First-principles data

DFT-LDA gives triclinic Cd2As2O7 (space group #2) (with the lattice vectors of Mg2As2O7) an electron band mass of 0.31 m_0.